- Ru(EtCp)2 adsorbed on Ru(10-15) precovered with 5.9 O per nm², slab area 1.69 × 10⁻¹⁴ cm² per cell: optB88-vdW//rev-vdW-DF2 (remark: the same calculation in rev-vdW-DF2 missed its lab check on clean surfaces; the layer rearranges into a higher form than its reference, and a lower one may exist; an adsorbate's ring lies on the surface, and has nearly left its metal; an adsorbed state may be short-lived; the search may have missed a lower arrangement of the layer) E_ad (negative = bound) -2.27 eV, adsorption energy relative to that on the clean surface (positive = destabilized) 0.59 eV